Calculations on Au3 Ni5 (Cmmm, no. 65) with DFT (PBEsol) yield a net magnetic moment μ of 0.27 μB per atom.